r2SCAN+rVV10 run on LiMgTiWO₆ [R3, rhombohedral] finished: plasma frequency along a = 1.78 eV, plasma frequency along b = 1.78 eV, plasma frequency along c = 2.43 eV, highest plasma frequency of any direction = 2.43 eV
DFT-r2SCAN run on HfSn₂O₄ [P4₂/mbc, tetragonal], (100) surface finished: surface energy = 0.32 J/m2
HSE06+D3 run on NaHg2GaTe4 [I-42m] finished: calculated band gap = 1.01 eV
G0W0 with spin-orbit coupling run on Ba2CaBi2 [Cmc21] finished: calculated band gap = 1.34 eV
DFT-r2SCAN run on La₃ThSi₈ [P4̄m2, tetragonal] finished: magnetic moment = 0.00 μB/atom
HSE06, on the structure from r2SCAN+rVV10 run on Ag2SnCl6 [P-31m] finished: electronic permittivity in HSE06 = 4.16
DFT-r2SCAN run on Na₂BaO [P4/nmm, tetragonal] finished: formation energy = -1.32 eV/atom
DFT-r2SCAN run on Pr₂MgNiO₆ [P2₁/c, monoclinic] finished: volume = 11.3 Å³/atom
r2SCAN+rVV10 run on GaPSe4 [P-42c] finished: formation energy = -0.33 eV/atom
DFT-r2SCAN run on Zr3AlC [Cmcm] finished: London penetration depth without defects in r2SCAN, with any correction for spin-orbit coupling = 62 nm, coherence length without defects = 765 nm, product of λ and the phonons' mean square energy in r2SCAN, with any correction for spin-orbit coupling = 331 meV², logarithmic mean energy of the phonons that couple in r2SCAN, with any correction for spin-orbit coupling = 21.3 meV
strained cells' stresses (r2SCAN) run on ordered GaSb₀.₈P₀.₂ [I4̄, tetragonal], temperature: 900, bands: hse06, carriers: electrons, doping: 19 finished: longitudinal modulus, as AMSET was given it = 110 GPa
Boltzmann equation in the hybrid HSE06 run on CsAgCuTaTe4 [Pma2] finished: share of the lattice thermal conductivity that is tunnelling between modes at 300 K by the Boltzmann equation in HSE06 = 13.68 %, ratio of the best direction's lattice thermal conductivity to the worst's at 300 K by the Boltzmann equation in HSE06 = 4.61, lattice thermal conductivity in its worst direction at 300 K by the Boltzmann equation in HSE06 = 0.13 W/(m K), mean width of the phonons, as a share of their frequency, at 300 K by the Boltzmann equation in HSE06 = 4.16 %, mean lattice thermal conductivity in HSE06 at 300 K = 0.44 W/(m K)